Task: estimate the ωB97M-V/SMD//B3LYP-D4 with no outer waters result for [SbF2(OH)3]²⁻(aq) (roughly square pyramidal, singlet).
Answer: intrinsic atomic orbital (IAO) charge of the Sb atom 1.55 e, mean IAO partial charge on the F ligands -0.83 e, average IAO charge per hydroxide ligand -0.63 e and IAO partial charge of the most positively charged hydrogen atom 0.375 e

Task: estimate the ωB97M-V/SMD//B3LYP-D4 with no outer waters result for [Sb(HPO4)(OH)2(H2O)]− in water (seesaw, singlet, ligand bound by 1 phosphoryl O, protonated at phosphoryl O; ligand, in any protonation state: phosphate).
Answer: intrinsic atomic orbital (IAO) charge of the Sb atom 1.62 e, sum of IAO partial charges over the atoms of the HPO4 ligand -1.63 e, total IAO partial charge of the H₂O ligand 0.09 e, average IAO charge per hydroxide ligand -0.54 e and IAO partial charge of the most positively charged hydrogen atom 0.424 e

Task: estimate the ωB97M-V/SMD//B3LYP-D4 with no outer waters result for aqueous [Sb(OH)5(H2O)] (octahedral, singlet).
Answer: intrinsic atomic orbital (IAO) charge of the Sb atom 2.41 e, total IAO partial charge of the H₂O ligand 0.19 e, average IAO charge per hydroxide ligand -0.52 e and IAO partial charge of the most positively charged hydrogen atom 0.445 e

Task: estimate the ωB97M-V/SMD//B3LYP-D4 with no outer waters result for aqueous [Sb(HO2)(OH)5]⁻ (octahedral, singlet, ligand bound by 1 O, protonated at O; ligand, in any protonation state: peroxide).
Answer: intrinsic atomic orbital (IAO) charge of the Sb atom 2.38 e, sum of IAO partial charges over the atoms of the HO2 ligand -0.62 e, average IAO charge per hydroxide ligand -0.55 e and IAO partial charge of the most positively charged hydrogen atom 0.401 e